Computed values

According to LDA, rock-salt indium phosphide has a bulk modulus of 90 GPa. In the lab, it shows a bulk modulus of 130 GPa (6-coordinate, high-pressure phase).
At the MACE-MPA-0 (machine-learned potential) level, rhombohedral ZrHfCN in R3m shows a volume of 12.3 Å³/atom.
At the r2SCAN+D3(BJ) level, monoclinic ordered GaSe<sub>0.625</sub>S<sub>0.375</sub> in Cm shows a theoretical smallest direct gap of 1.670 eV.
According to PET-OMat-S (machine-learned potential), cubic Ba<sub>2</sub>TiSnO<sub>6</sub> in Fm-3m (pressure: 8 GPa) (remark: without LO-TO splitting) has a highest zone-center phonon frequency of 768 cm-1.
At the r2SCAN+rVV10 level, trigonal WSn<sub>4</sub>S<sub>10</sub> in P-3m1 (remark: doubtful: it includes the strain energy of another functional's geometry) shows a formation energy of -0.53 eV/atom.
According to PBE+D3(BJ), trigonal platinum ditelluride in P-3m1 has a density of states within about 0.2 eV of the Fermi level of 0.436 states/eV per atom.
According to PBEsol, monoclinic RuNiSi<sub>2</sub> in P2<sub>1</sub> (-3% strain along [001], no Poisson relaxation) has an energy relative to the unstrained cell of 13.85 meV/atom and a uniaxial stress, positive in tension of -12.64 GPa.
According to r2SCAN, trigonal PbVCSn in P3m1 (with the lattice vectors of PbSiCSn) has a theoretical band gap of 0.00 eV.